Within harmonic transition-state theory on rev-vdW-DF2, dissociation of adsorbed MoO$_2$Cl$_2$ into MoO$_2$Cl* and Cl* on Si-terminated t-MoSi$_2$(112) (tetragonal) (remark: this method missed its lab check on barriers) is found to have a lg(k$_{fwd}$/s⁻¹) at 200 °C of 10.9, a lg(k$_{fwd}$/s⁻¹) at 300 °C of 11.2, a lg(k$_{fwd}$/s⁻¹) at 400 °C of 11.4 and a log10 of the reaction probability per gas-surface collision at 300 °C of 0.0.
Within r²SCAN+rVV10, a neutral Ga atom on Si's site in clean Si(001)-(2×1) with its surface layer replaced by Sb (2.36 nm² cell) (remark: includes a rearrangement of the surface) is found to have a mean length of the Ga atom's bonds to the host (in the third atomic layer (under a dimer row)) of 2.38 Å.
Within HSE06 hybrid DFT, near-interfacial O_i defect in an a-Al$_2$O$_3$/a-InGaZnO$_4$ stack (0.8 Å into the amorphous InGaZnO4 from interface 1, bonded to 1 O at charge +2, bonded to 1 Al + 1 Ga + 1 Zn at charge -2) (remark: one site in one model; this method missed its lab check) is found to have a trap energy E$_T$ − E$_V$ for the +2/+1 transition, with respect to the a-InGaZnO$_4$ valence band of 1.13 eV, an energy from the +2/+1 transition level up to the amorphous InGaZnO$_4$ CBM of 1.49 eV, a trap energy E$_T$ − E$_V$ for the +2/+1 transition, with respect to the a-Al$_2$O$_3$ valence band of 0.73 eV and an energy from the +2/+1 transition level up to the amorphous Al$_2$O$_3$ CBM of 4.70 eV.
The reaction C6H11* + H2 → C6H12 + H* at a full inhibitor layer of 3-hexyne (bound by hexyne + H* → C6H11*; 2.5 per nm²) on a-HfO$_2$ (6.7 OH/nm²) (1.19 nm² cell, gas at 10 Pa) was studied in transition-state theory on HSE06-D3(BJ)//r²SCAN+rVV10 (remark: r2SCAN+rVV10 missed its lab check on layers' densities and losses; a higher saddle may lie on the way; one patch of a glass that a learned potential made; with estimated vibrations), where its log10[k(250 °C)/s⁻¹] for the adsorbed precursor state reacting equals -15.8.
An O atom (neighbours Zn at 1.97 Å (which has 5 O), Zn at 1.98 Å (3 O), In at 2.06 Å (5 O), Zn at 2.43 Å (4 O); 2.81 Å from the defect) at interstitial H (charge -1; as H on metal; nearest metals Zn at 1.6 Å, Zn at 1.7 Å, In at 2.7 Å, In at 3.4 Å and Ga at 3.6 Å) in amorphous In-Ga-Zn oxide (In:Ga:Zn = 5:1:6) was studied in r2SCAN meta-GGA (remark: not checked against measurements; a learned potential made the glass; usually not the lowest form at this charge; includes a lasting rearrangement of the glass; without the cell's charged background, about 0.2 eV higher per unit of positive charge; with the core hole its sign may differ), where its initial-state O 1s core-level binding energy shift relative to the O average in the defect-free film equals -0.50 eV and its initial-state O 1s core-level shift (CLS) from the same atom's binding energy in the pristine structure equals -0.93 eV.
Al(CH3CH(CH2)CH3)I2 adsorbed on Al-terminated Al3Ta(110) was studied in r²SCAN+rVV10//rev-vdW-DF2 (remark: the same calculation in rev-vdW-DF2 missed its lab check), where its binding energy to the surface (negative if bound) equals -2.42 eV and its formation energy w.r.t. Al(s) + CH$_4$(g) + HI(g) + H$_2$(g) equals -1.57 eV.
Within DFT (PBEsol), the bcc W(110) / D513 Ni2Al3(11-20) junction (listed from the bottom up, matched at 9:2 surface cells, strained by up to 1.6%, each crystal's close-packed rows turned from the last one's by 12°) (remark: the same calculation in r2SCAN missed its lab check; an idealized interface) is found to have an adhesion work of Ni$_2$Al$_3$ atop W of 4.09 J/m².
Within r2SCAN meta-GGA, P42/nmc-phase HfO$_2$ with 25% Zr on the cation sublattice, dopants filling neighbouring cation planes one by one, the planes normal to the b axis of the polar phase (stress-free, Hf24Zr8O64 cell) is found to have a min(a$_{pc}$, b$_{pc}$, c$_{pc}$) of 5.066 Å, a length of the middle pseudocubic axis of 5.067 Å and a max(a$_{pc}$, b$_{pc}$, c$_{pc}$) of 5.207 Å.